Calculated properties

ordered W0.5Mo0.5Te2, sheet, -0.75% uniaxial strain in its plane, at right angles to a shortest lattice vector; HSE06@PBE; theoretical min. direct gap 1.695 eV
BaSrO2 (R-3m), -3.6% biaxial strain in the (11-20) plane; HSE06@PBE; theoretical min. direct gap 3.822 eV
GaInSSe (R3m), -3% uniaxial strain along [11-20]; HSE06@PBE; theoretical min. direct gap 1.820 eV
AlGaIn2As4 (Cm), on the lattice of In2GaAlP4; HSE06@PBE; theoretical min. direct gap 1.657 eV